Simulation summary

ZrVO4 [C2/m] was studied in r2SCAN+U and HSE06, where its electronic contribution to the dielectric constant equals 4.30, its ionic dielectric constant equals 11.4, its refractive index n equals 2.07, its birefringence Δn equals 0.096, its optical reflectivity at photon energies below Eg equals 0.122 and its high-frequency polarizability α∞ equals 9.86 Å³ per formula unit.